[PET-MAD-S 1.6 (machine-learned potential)] Al7AgLa2 (space group P-4m2), point defect Sn_{Al} (site 2 of 5), substitution level 1/28: substitution energy = 0.35 eV
[DFT (LDA)] SnYBa2O6 (space group Fm-3m), point defect S_{O}, substitution level 1/18 (remark: doubtful: it includes the strain energy of another functional's geometry): substitution energy = 1.27 eV
[PET-OMat-S+D3(BJ) (machine-learned potential)] BeSe (space group P4/nmm), P substituting for Se, 1 in 16: substitution energy = 1.97 eV
[DFT-PBEsol] La3B2N4 (space group Immm), point defect O_{N}, substitution level 1/16: substitution energy = -2.83 eV